Task: estimate the DFT (r2SCAN) result for an added C atom (bonded to 1 Ti at 1.95 Å and 3 Hf at 2.07 to 2.19 Å; 2.1 Å into the monoclinic HfO2(010) from the electrode's outer plane) at interstitial C (2.1 Å into the monoclinic HfO2(010) from the electrode's outer plane) in a stack of TiN(001)/m-HfO2(010)/TiN(001) stack (remark: one small model of the interface; the stack has a lower, rebuilt form; includes a wider rearrangement of the stack; atoms move off their sites).
Answer: Bader charge on C in the ground state -1.79 e and electron gain Δn at the core-hole site (bands within ~1 eV of E_F) 0.00

Task: estimate the r²SCAN+rVV10 result for a surface Hf atom (bonded to 5 O, and to O of the adsorbate; 1.1 Å below the adsorbate-free surface's top heavy atom) beside intact adsorbed EtCOOH on bare monoclinic-phase HfO2 (-111) substrate (coverage 0.76 per nm²) (remark: at best metastable, as a reacted form is lower; a bond of the surface opens).
Answer: minimum Hf–O bond length 2.04 Å, length of the longest hafnium–oxygen bond 2.23 Å and r(Hf_surf–O_ads) 2.03 Å

Task: estimate the r²SCAN on r²SCAN+rVV10 geometries result for a substrate-free ZrO2 film 6 cation layers thick, cut parallel to the (001) plane of the antipolar Pbca crystal (indexed on a 10.1 × 5.3 × 5.1 Å cell, bare, doped with 1 La for Zr and 1 interstitial H per 53 Å² cell, dopants in the second cation layer) (remark: the same calculation in r2SCAN+rVV10 missed its lab check; includes a rearrangement of a face with the dopants in the middle).
Answer: E_seg(La) relative to mid-slab sites (negative if the segregated site is preferred) -1.058 eV per La

Q: What does PBEsol ΔSCF on r²SCAN+rVV10 geometries give for a surface Ta atom (bonded to 5 N, and to Cl of the adsorbate; 0.6 Å below the adsorbate-free surface's top heavy atom; one of 5 alike) beside intact adsorbed Si2Cl6 on bare cubic TaN(100), distorted (coverage 0.65 per nm²) (remark: its lab check passed, but had no case like this; the thin slab distorts; the surface is metastable, as it has a lower form; partly dissociated, with a bond stretched by over 18%; the slab is probably too thin, so it may be 0.4 eV off)?
A: The Ta 4f7/2 BE shift from the substrate signal is -0.08 eV.

Task: estimate the LAK on r²SCAN geometries result for an O atom (bonded to 1 In and 2 Ga; 2.80 Å from the defect) at an O vacancy with one H 4.3 Å away (charge -1; as H on metal; the missing O was bonded to 1 In and 2 Ga; the metals nearest to the vacant site are Ga at 1.6 Å, Ga at 1.7 Å, In at 1.8 Å, Ga at 2.7 Å and Ga at 4.2 Å) in amorphous In-Ga-O with In:Ga = 1:1 (remark: such values missed their lab check; a learned potential made the glass; metals trap two of the electrons, and in HSE06 such forms are almost never as stable as charge +1).
Answer: ¹⁷O C_Q 4.57 MHz

Q: What does RPBE give for Na/Ir(100) (single adatom) (remark: the same calculation in r2SCAN+rVV10 missed its lab check on metal adatoms)?
A: The ΔE_ads from the free atom (negative = exothermic) is -2.645 eV.

Q: What does DFT (PBEsol) give for the band of the symmetric Ru-C stretch of CH3 bonded to three Ru (one mode per cell) at the reacting site after the step NMe2* → NMe* + CH3* (earlier: NMe2 is adsorbed alone) on bare Ru(0001) (1.0 nm² cell) (remark: not checked against measurements; the product may have lower forms)?
A: The IR intensity per cell with the field normal to the surface is 0.1 km/mol.

Q: What does rev-vdW-DF2 give for a 5-layer stack of WS2 in AbA CaC BcB CbC BaB stacking (sites lettered from the bottom, anions in capitals) (remark: not checked against measurements; this method probably binds layers somewhat too strongly)?
A: The per-interface interlayer cohesive energy is 22.62 meV Å⁻².

Task: estimate the r²SCAN-D4//ωB97X-D3(BJ) result for the protolysis of cyclopentadienyl(nitrosyl)nickel by HCOOH in the gas phase, giving Ni(HCOO)(NO) and cyclopentadiene (remark: the same calculation in ωB97M-V missed its lab check on activation energies; the saddle lies below the separated products; spin-contaminated; part of the path wasn't followed, so the barrier may be higher).
Answer: activation enthalpy at 298 K relative to the separated reactants on the singlet surface 81.0 kJ mol⁻¹

Q: What does DFT (r2SCAN) give for oxygen vacancy near the interface of germanium (111) with GeO2 (0.6 Å into the amorphous GeO2 from interface 1, at a site bonded to 2 Ge) (remark: one site in one model; one charge is only metastable; the same calculation in HSE06 missed its lab check)?
A: The ε(+1/0) − E_VBM, Ge is -1.49 eV, the ε(0/-1) − E_VBM, Ge is 0.74 eV and the ε(-1/-2) − E_VBM, Ge is 0.81 eV.

Task: estimate the hybrid DFT (HSE06) result for a missing O atom in bromellite (BeO) (net spin 0 μB at charge +2 and 1 μB at charge +1) (remark: such barriers missed their lab check, and real ones can be far lower).
Answer: classical activation energy for electron capture at charge +2, from the CC diagram 2.17 eV, Marcus barrier for electron capture in charge state +2 1.49 eV, classical barrier for hole capture at charge state +1 (configuration-coordinate diagram) 0.55 eV and Marcus hole-capture barrier, q = +1 0.48 eV

Q: What does hybrid DFT (HSE06) give for a missing O atom neighboring a Cl dopant on an O site in monoclinic ZrO2 [P21/c, No. 14] (charge +2, spin 1/2, on the O site with 3 Zr at a mean 2.09 Å and the O site with 3 Zr at a mean 2.09 Å, about C1 symmetry, nucleus: Zr with 6 O at 2.03 to 2.28 Å, 3.48 Å from the atom with the most spin) (remark: hardly checked against measurements for such a metal; much of the isotropic part may be the PAW potential's error; the isotropic part is numerically unsure by about 3 MHz; the orbital term is left out, and may be large; the isotropic part lacks core polarization)?
A: The ⁹¹Zr isotropic hyperfine coupling constant is -54.2 MHz.